Compound & Space group & Case & Functional & Remark & Highest phonon wavenumber at q = 0 (without LO–TO splitting) [cm^-1] \\
\hline
emplectite (CuBiS$_2$) & - & - & GGA-PBEsol & without LO-TO splitting & 324 \\
TiCu2Al & Fm-3m & +1.6% biaxial strain in the (001) plane, other dimensions held & HISS & without LO-TO splitting & 289 \\
CoNiAg & Imm2 & on the lattice of CoNiCu & MACE-MPA-0 (machine-learned potential) & without LO-TO splitting & 310 \\
B19 VPt & - & - & optB88-vdW & without LO-TO splitting & 251 \\
Al1 Nb2 V3 & #166 & biaxial ε$_∥$ = +1.2%, (11-20) plane & PET-OMAD-S (machine-learned potential) & without LO-TO splitting & 424 \\
MgGeN2 & I-42d & - & PET-OMat-S (machine-learned potential) & without LO-TO splitting & 709 \\
Pt3Au6ZnHg2 & Cmm2 & - & r²SCAN & without LO-TO splitting & 164 \\
Na2TeI6 & P-31m & - & r2SCAN+D3(BJ) & without LO-TO splitting & 179 \\
full-Heusler TiFe$_2$Sn & - & applied [001]–[110] shear of +3.6% & HSE & without LO-TO splitting & 302 \\
Ca2 O4 Pt1 & #65 & - & SevenNet-l3i5 (machine-learned potential) & without LO-TO splitting & 492 \\
Nb3Cu & Cmmm & - & rev-vdW-DF2 & without LO-TO splitting & 226 \\
Ta2NbRh9 & P-3m1 & - & HSE & without LO-TO splitting & 269 \\
A15 trivanadium silicide & #223 & - & PET-OMat-S (machine-learned potential) & without LO-TO splitting & 337 \\
La4Au2O & I4/mmm & - & HSE & without LO-TO splitting & 322 \\
V5Si & R-3m & on the lattice of Ti5Si & HISS & doubtful: a control may not isolate what it is meant to, or may not be quite as described; without LO-TO splitting & 366 \\
SrCaO2 & I41/amd & - & rigid-ion Morse (force field) & without LO-TO splitting & 478 \\
Ir2 Ni1 Pt1 & #119 & biaxial ε$_∥$ = -0.75%, (001) plane & r²SCAN & without LO-TO splitting & 224 \\
omega-phase columbium & - & ε = +3% along [1-100], all other strain components zero & PET-OMAD-S (machine-learned potential) & without LO-TO splitting & 168 \\
germanium disulphide & #122 & pressure: 4 GPa & r²SCAN & without LO-TO splitting & 418 \\
C11b Cr$_2$Al & #139 & +1% [100] uniaxial strain & GGA-PBEsol & without LO-TO splitting & 394 \\
Cu1 Pd1 & #123 & in the unit cell of AuCu & GGA-PBEsol & without LO-TO splitting & 194 \\
ordered Mg$_{0.75}$Cd$_{0.25}$Se$_{0.5}$Te$_{0.5}$ & #160 & - & GGA-PBEsol & without LO-TO splitting & 315 \\
Al1 As1 B3 N3 & #38 & pressure: 1.5 GPa & GGA-PBEsol & without LO-TO splitting & 1240 \\
Sn2Ge7Si3 & P3m1 & +1.5% shear strain between [1-100] and [11-20] & r²SCAN & without LO-TO splitting & 451 \\